Computed values

orthorhombic YNi2Ga3 in No. 63
functional: r²SCAN
Ga 4p electron count per atom (filled states): 2.4
occupied Ga 4p band centre relative to EF: -3.73 eV

orthorhombic VW4O12 in No. 69
functional: r2SCAN+U
volume: 12.2 Å3/atom

LaYNi2B2N2 in P4mm
functional: r²SCAN
volume: 12.2 Å3/atom

rhombohedral La4S3 in No. 166
functional: r2SCAN+rVV10
λ_dip (reflectance): 490 nm
dip reflectivity R_dip: 22 %

tetragonal Y5Pd2Sb in No. 140
functional: r²SCAN
partial DOS of Y 4d states at EF per eV and Y atom: 0.78
partial DOS of Pd 4d states at EF per eV and Pd atom: 0.11
partial DOS of Sb 5s states at EF per eV and Sb atom: 0.018
partial DOS of Sb 5p states at EF per eV and Sb atom: 0.092

triclinic RbTlGeO3 in No. 2
functional: r²SCAN
energy above the convex hull: 27 meV/atom
E_coh: 4.13 eV atom⁻¹
calculated density: 5.55 g cm⁻³
formation enthalpy with spin-orbit coupling: -1.569 eV atom⁻¹

monoclinic Ca2NiWO6 in No. 12
functional: r2SCAN+U
Ni 3d electron count per atom (filled states): 8.2
centroid of the occupied Ni 3d PDOS (E_VBM = 0): -2.40 eV
W 5d electron count per atom (filled states): 3.0
centroid of the occupied W 5d PDOS (E_VBM = 0): -4.61 eV
O 2p electron count per atom (filled states): 5.1
centroid of the occupied O 2p PDOS (E_VBM = 0): -2.61 eV

rhombohedral SrSn2Sb2 in No. 166
functional: r2SCAN+rVV10
remark: metallic, and in good metals electrons carry most of the heat
bulk/shear modulus ratio: 1.41
longitudinal speed of sound: 3.67 km s⁻¹
sound velocity vT (shear mode): 2.22 km s⁻¹
average sound velocity: 2.45 km s⁻¹
Debye temp.: 230 K
κL,min: 0.45 W/(m K)